Computed values

* ordered Hf0.25Zr0.75S3, two-dimensional structure: PET-OMAD-S+D3(BJ) (machine-learned potential) E_mix (reference: ZrS3 and HfS3 sheets of the same type) 0.016 meV per atom